| Crystal | Symmetry | System | Method | Remark | Result |
|---|---|---|---|---|---|
| CaRu6P4 | P-6m2, No. 187 | - | HSE06 | - | DOS near EF (about ±0.4 eV) 0.335 states/eV per atom |
| Nb3Ir | Pm-3n, No. 223 | Ga atom occupying an Ir lattice site (Ga_Ir), 1 of 8 replaced | HLE17 | - | DOS near EF (about ±0.4 eV) 0.943 states/eV per atom |
| Ti3Te5 | P-1 | - | HSE03 | - | DOS near EF (about ±0.4 eV) 0.501 states/eV per atom |
| FeCo2PtNi4 | P4mm | neutral Ni-on-Pt antisite, 32-atom cell | r²SCAN | - | DOS near EF (about ±0.4 eV) 0.841 states/eV per atom; near-EF spin polarization -65.51 %; total magnetic moment per cell 40.28 μ_B; largest atomic spin magnetic moment 3.119 μ_B |
| Zr6AuSn2 | P31m, No. 157 | neutral antisite Au on the Sn sublattice (Au_Sn), supercell size: 27 atoms | rev-vdW-DF2 | - | DOS near EF (about ±0.4 eV) 1.128 states/eV per atom |
| Mg4Pt2PdAu | R-3m, No. 166 | neutral missing Mg atom (v_Mg) (14-fold site), supercell size: 32 atoms | r²SCAN | - | DOS near EF (about ±0.4 eV) 0.332 states/eV per atom |
| Y2ZrZn3 | P-3m1, No. 164 | neutral missing Y atom (v_Y), supercell size: 36 atoms | BEEF-vdW | - | DOS near EF (about ±0.4 eV) 0.978 states/eV per atom |
| MgCu5 | R32, No. 155 | neutral interstitial H (H_i), supercell size: 24 atoms | r2SCAN+D4 | - | DOS near EF (about ±0.4 eV) 0.269 states/eV per atom |
| Ba6PtNi | P-31c, No. 163 | Pd atom occupying a Pt lattice site (Pd_Pt), 1 of 4 replaced | PBEsol | - | DOS near EF (about ±0.4 eV) 0.857 states/eV per atom |
| LaAlGe | P63/mmc | neutral Al-on-Ge antisite, 48-atom cell | r²SCAN | doubtful | DOS near EF (about ±0.4 eV) 0.289 states/eV per atom |
| PdAu3Cu3Sn5 | Cm, No. 8 | neutral missing Sn atom (v_Sn) (site 1 of 5), supercell size: 36 atoms | r2SCAN+SOC | doubtful: a label or description may not fit the structure that was computed | DOS near EF (about ±0.4 eV) 0.403 states/eV per atom |
| LaCu3Ge2 | P6_3/mmc, No. 194 | - | vdW-DF3-opt1 | - | DOS near EF (about ±0.4 eV) 0.391 states/eV per atom |
| Ta6W | C2/m, No. 12 | - | PBEsol | - | DOS near EF (about ±0.4 eV) 1.144 states/eV per atom |
| In3Au3PdSn2 | P3m1 | neutral In vacancy (4-fold site), 36-atom cell | r2SCAN+SOC | - | DOS near EF (about ±0.4 eV) 0.359 states/eV per atom |
| Mn2ZnC | R-3m | P substituting for C, 1 in 7 | r²SCAN | - | DOS near EF (about ±0.4 eV) 0.468 states/eV per atom; near-EF spin polarization -29.32 %; largest atomic spin magnetic moment 2.677 μ_B |
| Ba2PtCu | R3m, No. 160 | K atom occupying a Ba lattice site (K_Ba) (site 1 of 2), 1 of 14 replaced | PBEsol | - | DOS near EF (about ±0.4 eV) 0.704 states/eV per atom |
| HfWSi | Pnma | Ta substituting for Hf, 1 in 8 | HSE06 | - | DOS near EF (about ±0.4 eV) 0.334 states/eV per atom |
| CaCu5-type YbNi5 | - | Fe atom occupying a Ni lattice site (Fe_Ni) (8-fold site), 1 of 30 replaced | SOGGA | 4f moments left out | DOS near EF (about ±0.4 eV) 1.398 states/eV per atom; near-EF spin polarization -37.39 %; total magnetic moment per cell 15 μ_B; largest atomic spin magnetic moment 2.684 μ_B |
| EuB6 | Pm-3m | - | PBEsol | - | DOS near EF (about ±0.4 eV) 0.978 states/eV per atom; near-EF spin polarization 95.22 %; largest atomic spin magnetic moment 6.467 μ_B |
| VRu2Si | P42/mmc | - | LDA (VWN) | - | DOS near EF (about ±0.4 eV) 0.838 states/eV per atom; largest atomic spin magnetic moment 0.000 μ_B |
| TiPtAl5 | P4/mmm, No. 123 | neutral missing Al atom (v_Al) (12-fold site), supercell size: 28 atoms | PBEsol | - | DOS near EF (about ±0.4 eV) 0.449 states/eV per atom |
| Y2CuCo3Ge4 | P-4m2, No. 115 | neutral antisite Cu on the Co sublattice (Cu_Co) (4-fold site), supercell size: 30 atoms | PBEsol | - | DOS near EF (about ±0.4 eV) 0.670 states/eV per atom; near-EF spin polarization -5.56 %; total magnetic moment per cell 1.139 μ_B; largest atomic spin magnetic moment 0.578 μ_B |
| Hf5Zr2N7 | I4/mmm | Pb substituting for Hf (site 1 of 3), 20% Pb | r2SCAN+SOC | - | DOS near EF (about ±0.4 eV) 0.239 states/eV per atom |
| AuCu2SiS4 | I-42m, No. 121 | neutral missing Si atom (v_Si), supercell size: 32 atoms | r2SCAN+SOC | doubtful: the average over energy may be far from the value at the Fermi level itself, and can even change the other way | DOS near EF (about ±0.4 eV) 0.588 states/eV per atom |
| KBa3Nb4O12 | P4/mmm, No. 123 | neutral Nb self-interstitial (Nb_i), supercell size: 40 atoms | vdW-DF-cx | - | DOS near EF (about ±0.4 eV) 0.303 states/eV per atom |
| RuIr3 | C2/m, No. 12 | Au atom occupying an Ir lattice site (Au_Ir) (site 3 of 3), 1 of 24 replaced | r²SCAN | - | DOS near EF (about ±0.4 eV) 0.885 states/eV per atom |
| NbMo7 | R-3m, No. 166 | Zr atom occupying a Nb lattice site (Zr_Nb), 1 of 4 replaced | HSE06 | - | DOS near EF (about ±0.4 eV) 0.396 states/eV per atom |
| AlB2-type YB2 | - | - | r2SCAN+D3(BJ)-ATM+SOC | - | DOS near EF (about ±0.4 eV) 0.292 states/eV per atom |
| body-centered cubic V | - | Pb at a substitutional site (Pb_V), 1 of 54 replaced | LDA+SOC | - | DOS near EF (about ±0.4 eV) 1.412 states/eV per atom |
| Y2Pt2Pd4B | I4/mmm, No. 139 | - | HSE06 | - | DOS near EF (about ±0.4 eV) 0.297 states/eV per atom |
| Hf5TaC2 | P3m1, No. 156 | N atom occupying a C lattice site (N_C) (next to 3 Hf and 3 Ta), 25% N-doped | r²SCAN | - | DOS near EF (about ±0.4 eV) 0.706 states/eV per atom |
| W4MoC5 | P-6m2 | - | r2SCAN+SOC | - | DOS near EF (about ±0.4 eV) 0.158 states/eV per atom |